First-principles data

B3LYP-D4/C-PCM with 12 explicit outer waters gives [Bi(OH)3(H2O)](aq) (seesaw, singlet) a mean bond length from Bi to hydroxide of 2.154 Å, a mean bond length from Bi to water of 2.940 Å, a number of hydrogen bonds donated to the outer waters of 4 and a number of hydrogen bonds accepted from the outer waters of 5.